With TASK, we obtain for an oxygen vacancy close to the Si(001)–SiO₂ interface in structural model 3 (2-coordinated site (all Si) in amorphous SiO₂, 5.6 Å away from interface 1) (remark: one site in one model; includes a wider rearrangement of the stack; not converged with the cell's size; the same calculation in HSE06 missed its lab check) a U_eff = E(q+1) + E(q−1) − 2E(q) at q = +1 of -3.85 eV.

With PBEsol, we obtain for the band of the Si-O stretch of OH bonded to Si (2 modes per cell) at the reacting site after the step O-MoCl4* + H2O → O-MoCl3(OH)* + HCl (earlier: MoCl5 binds at O-H and loses Cl as HCl) on α-cristobalite SiO₂(101) with a single-silanol density of 4.9 nm⁻² (1.6 nm² surface cell) (remark: such values missed their lab check in r2SCAN+rVV10; the product may have lower forms) a mean harmonic wavenumber weighted by IR intensity of 905 cm-1.

Calculations on the reaction Ti(C6H6)2(g) + 3/2 N2H4(g) → TiN(s) + 2 C6H6(g) + 2 NH3(g) with optB88-vdW//rev-vdW-DF2 (remark: this method missed its lab check, putting depositions too far uphill) yield a ΔE_elec of reaction of -5.88 eV, a reaction free energy ΔG(T = 200 °C, pi = 1 bar for each gas) of -6.88 eV, a reaction free energy ΔG(T = 300 °C, pi = 1 bar for each gas) of -7.07 eV and a reaction free energy ΔG(T = 400 °C, pi = 1 bar for each gas) of -7.26 eV.

Calculations on Zn on Si's site next to interstitial Cu in diamond cubic Si (Fd-3m) (net spin 2 μB at charge +1 and 1 μB at charge 0) with DD-r²SCAN (remark: the spin is unsure; such values missed their lab check) yield an accepting-mode phonon energy ħΩ for charge state +1, along the +1/0 configuration coordinate of 19 meV, a Franck–Condon energy EFC in final charge state 0, from the ground-state geometry of initial charge state +1 of 0.09 eV, a mean number of phonons emitted (Huang–Rhys factor) on relaxing in charge state 0 from the charge +1 geometry of 4.3 and an accepting-mode phonon energy ħΩ for charge state 0, along the +1/0 configuration coordinate of 21 meV.